Compound, Space group, measured, Functional, Result
spinel TiS2, -, "TiS2 (C6, P-3m1): density = 3.27 g/cm³", PBEsol, volumetric mass density 3.350 g/cm3; average nearest-neighbor distance 2.405 Å; a-axis lattice constant 9.612 Å; mean distance d_avg of the 6 nearest atoms from the Ti site 2.405 Å
AlGa2As3, I-4m2, -, PBEsol, volumetric mass density 4.750 g/cm3; average nearest-neighbor distance 2.455 Å; a-axis lattice constant 4.013 Å; unit-cell parameter c 16.99 Å; mean distance d_avg of the 4 nearest atoms from the As site 2.455 Å
ordered Ca0.5Sr0.5TiO3, P4mm, -, PBEsol, volumetric mass density 4.550 g/cm3; average nearest-neighbor distance 2.033 Å; a-axis lattice constant 3.860 Å; unit-cell parameter c 7.823 Å; mean distance d_avg of the 8 nearest atoms from the Sr site 2.692 Å
B2 NbRu, Pm-3m, "a = 3.176 Å (β austenite, B2, high-temperature phase)", PBEsol, volumetric mass density 10.43 g/cm3; average nearest-neighbor distance 2.717 Å; a-axis lattice constant 3.137 Å; mean distance d_avg of the 8 nearest atoms from the Nb site 2.717 Å
ordered ZnSe0.25S0.75, P-43m, -, PBEsol, volumetric mass density 4.532 g/cm3; average nearest-neighbor distance 2.341 Å; a-axis lattice constant 5.429 Å; mean distance d_avg of the 4 nearest atoms from the Zn site 2.351 Å
ordered GaP0.25Sb0.75, Pmm2, -, r2SCAN, volumetric mass density 5.295 g/cm3; average nearest-neighbor distance 2.514 Å; a-axis lattice constant 4.220 Å; b-axis lattice constant 8.450 Å; unit-cell parameter c 5.937 Å; mean distance d_avg of the 4 nearest atoms from the Ga site 2.584 Å
ordered Sn0.5Si0.5O2, P-3m1, -, PBEsol, volumetric mass density 2.661 g/cm3; average nearest-neighbor distance 1.731 Å; a-axis lattice constant 5.546 Å; unit-cell parameter c 9.875 Å; mean distance d_avg of the 4 nearest atoms from the Sn site 1.876 Å
MnPtS4, P2/m, -, rev-vdW-DF2, "volumetric mass density 5.886 g/cm3; average nearest-neighbor distance 2.349 Å; a-axis lattice constant 5.118 Å; b-axis lattice constant 3.469 Å; unit-cell parameter c 6.011 Å; ∠(a, c) of the conventional cell 90.01 °"
Ti2Mo2CN3, Pmm2, -, PBE, volumetric mass density 7.117 g/cm3; average nearest-neighbor distance 2.117 Å; a-axis lattice constant 3.024 Å; b-axis lattice constant 4.302 Å; unit-cell parameter c 6.128 Å; mean distance d_avg of the 6 nearest atoms from the Mo site 2.179 Å
Sn, P63/mmc, "Sn (white tin (tetragonal), I41/amd): density = 7.31 g/cm³", PBE, volumetric mass density 5.366 g/cm3; average nearest-neighbor distance 2.874 Å; a-axis lattice constant 4.700 Å; unit-cell parameter c 15.36 Å; mean distance d_avg of the 4 nearest atoms from the Sn site 2.879 Å
GaHg2, P-62m, -, PBEsol, volumetric mass density 11.88 g/cm3; average nearest-neighbor distance 2.972 Å; a-axis lattice constant 8.320 Å; unit-cell parameter c 3.294 Å; avg. 1NN shell distance (Hg site) 3.190 Å
HgCd2S2Se, Imm2, -, PBEsol, volumetric mass density 6.021 g/cm3; average nearest-neighbor distance 2.550 Å; a-axis lattice constant 4.199 Å; b-axis lattice constant 12.59 Å; unit-cell parameter c 5.933 Å; mean distance d_avg of the 4 nearest atoms from the Hg site 2.598 Å
TaSi2, Fddd, TaSi2 (P6222): density = 9.2 g/cm³, r2SCAN, volumetric mass density 8.991 g/cm3; average nearest-neighbor distance 2.530 Å; a-axis lattice constant 4.769 Å; b-axis lattice constant 8.541 Å; unit-cell parameter c 8.601 Å; mean distance d_avg of the 10 nearest atoms from the Ta site 2.723 Å
MoO3, Ama2, MoO3 (Pnma): density = 4.696 g/cm³ (299 K), r2SCAN+D3(BJ), volumetric mass density 3.940 g/cm3
Ga2AsBr, P-6m2, -, rev-vdW-DF2, volumetric mass density 3.891 g/cm3; average nearest-neighbor distance 2.607 Å; a-axis lattice constant 4.003 Å; unit-cell parameter c 18.10 Å; mean distance d_avg of the 3 nearest atoms from the As site 2.400 Å
CuNaH2O2, C2, -, PBEsol, "volumetric mass density 3.052 g/cm3; average nearest-neighbor distance 1.348 Å; a-axis lattice constant 6.826 Å; unit-cell parameter c 3.460 Å; ∠(a, c) of the conventional cell 106.2 °; mean distance d_avg of the 12 nearest atoms from the Na site 2.592 Å"